Simulation summary

1. Cu5NiSn2 (Pmm2), +1.6% uniaxial strain along [010]: PBE electronic density of states near the Fermi level (within about 0.2 eV) 0.361 states/eV per atom, energy relative to the unstrained structure 1.411 meV per atom, uniaxial stress (+ tensile, − compressive) 1.902 GPa
2. trigonal Zn2SSe (P3m1): mBJ directional harmonic mean hole mass ⟨1/mh*⟩⁻¹ 0.607 m0
3. α-MoCl3 (C2/m), -1.2% biaxial strain in the (001) plane: rVV10 longest Cl–neighbour distance in the first coordination sphere 2.535 angstrom, lattice strain perpendicular to the (001) planes 0.772 %
4. BaPbSn2O6 (Pmm2): PBEsol ΔHf -1.89 eV/atom
5. orthorhombic RhPtO4 (Pmmm), (001) in-plane biaxial strain of +1.2%: PBE average volume per atom 11.2 Å3/atom
6. CuAu-ordered InGaSb2: LDA average volume per atom 31.0 Å3/atom
7. tetragonal MoCu (P4/nmm), keeping the TiCu lattice: AM05 electronic density of states near the Fermi level (within about 0.2 eV) 0.663 states/eV per atom, average Fermi velocity 3.528 10⁵ m/s
8. trigonal Mg2ZnO3 (P-3m1), (0001) plane strained biaxially by +2.4%, remaining dimensions unchanged: LDA calculated Eg^dir 3.131 eV